crystal; symmetry; system; method; result
tetragonal In2AlP2Sb; I-4m2; +1.5% biaxial strain in the (001) plane, other dimensions held; DFT (LDA); "energy relative to the unstrained cell 5.243 meV/atom; mean in-plane stress, positive in tension 2.080 GPa"
tetragonal ordered Al0.625Ga0.375N; P-4; -3.6% biaxial strain in the (100) plane, other dimensions held; DFT (PBE); "energy relative to the unstrained cell 40.39 meV/atom; mean in-plane stress, positive in tension -17.35 GPa"
trigonal In2AlSb2As; P3m1; -1.2% biaxial strain in the (0001) plane; PET-MAD-S 1.6 (machine-learned potential); "energy relative to the unstrained cell 2.824 meV/atom; mean in-plane stress, positive in tension -1.240 GPa"
HfTi3O8; Cmmm; -0.5% biaxial strain in the (001) plane; DFT (PBEsol); "energy relative to the unstrained cell 0.765 meV/atom; mean in-plane stress, positive in tension -1.893 GPa"
PtNi7Ge7Si; Cm; +1.6% biaxial strain in the (001) plane, other dimensions held; SevenNet-0 (machine-learned potential); "energy relative to the unstrained cell 5.723 meV/atom; mean in-plane stress, positive in tension 3.996 GPa"
tetragonal IrPd2NiGe2; P-4m2; -0.8% uniaxial strain along [001]; PET-MAD-S 1.6 (machine-learned potential); "energy relative to the unstrained cell 0.647 meV/atom; uniaxial stress, positive in tension -1.892 GPa"
hexagonal WN; P63/mmc; -1.5% biaxial strain in the (0001) plane; PET-OMat-S (machine-learned potential); "energy relative to the unstrained cell 11.51 meV/atom; mean in-plane stress, positive in tension -12.18 GPa"
GeS; -; free-standing 2D crystal, +0.75% uniaxial strain along a shortest lattice vector; DFT (PBE); "energy relative to the unstrained cell 0.095 meV/atom; uniaxial stress, positive in tension 0.123 N/m"
fcc Cu; -; +1.6% uniaxial strain along [110]; GFN1-xTB (tight binding); "energy relative to the unstrained cell 0.317 meV/atom; uniaxial stress, positive in tension 0.519 GPa"
tetragonal SrCaZrTiO6; I-4; +2% uniaxial strain along [100]; PET-MAD-S 1.6+D3(BJ) (machine-learned potential); "energy relative to the unstrained cell 3.299 meV/atom; uniaxial stress, positive in tension 4.244 GPa"
trigonal TlInN2; P3m1; +1% biaxial strain in the (10-10) plane; PET-MAD-S 1.6 (machine-learned potential); "energy relative to the unstrained cell 2.001 meV/atom; mean in-plane stress, positive in tension 1.873 GPa"
SnSi3Ge4; Amm2; +1.2% biaxial strain in the (001) plane; DFT (PBEsol); "energy relative to the unstrained cell 2.405 meV/atom; mean in-plane stress, positive in tension 1.438 GPa"